Calculated properties

Crystal; Case; Functional; d_min(Ni–Al), adsorbate Ni to surface Al [angstrom]; d_min(Ni_ads-Ni_surf) [angstrom]
atomic Ni adsorbed on Al/Ni-terminated NiAl(110) precovered with 7.5 AlCl per nm²; 0.94 nm² cell; rev-vdW-DF2; 2.41; 2.68